[LAK on r²SCAN geometries] a-InGaZnO₄ at a low density of 5.53 g/cm³, Zn atom (bonded to 4 O at 1.93 to 2.06 Å), defect-free, quenched sample 1 (remark: such values missed their lab check; a learned potential made the glass): C_Q (e²qQ/h) of ⁶⁷Zn = -22.3 MHz